Computed values

Task: estimate the ωB97M-V//ωB97X-D3(BJ) result for gaseous RhCl3 (name: rhodium trichloride) (remark: not checked against measurements; a ground state's spin is unsure; not a one-electron transition, so may not be a spectrum's first strong band).
Answer: anion vertical detachment energy 4.94 eV

Q: What does a collision-limit estimate on CCSD(T)//PBE0-D3(BJ) give for the gas-phase reaction Pd(PF3)4 → Pd(PF3)3 + PF3 (remark: not checked against measurements; at the collision or kT/h limit)?
A: The log10 of an upper bound on the high-pressure rate constant in s⁻¹ (300 °C) is 13.1.

Q: What does transition-state theory on HSE06-D3(BJ)//r2SCAN+rVV10 give for MoCl5 adsorbed on a full inhibitor layer of acetylacetone (enol) (bound by Hacac + OH* → C5H7O2* + H2O; 3.0 per nm²), less one molecule per cell, on hydroxylated monoclinic ZrO$_2$ ($\bar{1}$11) surface with a bridging OH density of 4.5 nm⁻² (1.33 nm² surface unit cell, gas-phase pressure of 10 Pa) (remark: not checked against measurements; the reference layer relaxed to a lower form; with estimated vibrations)?
A: The log10 of the equilibrium fractional coverage by the intact molecule, ignoring reactions (400 °C) is -7.2.

Task: estimate the RPBE ΔSCF on r2SCAN+rVV10 geometries result for an O atom (in MoO2; bonded to Mo, and to Ti of the surface; one of 2 alike) of the adsorbed product of the step MoO2Cl* → MoO2* + Cl* (earlier: MoO2Cl2 dissociates at its bond to Cl) on clean (100) surface of TiN (0.86 nm⁻² coverage) (remark: not checked against measurements; the product may have lower forms).
Answer: core-level O 1s binding-energy shift (relative to O bonded to Mo in gaseous MoO2Cl2, after adding the adsorbate-free surface's work function) -5.92 eV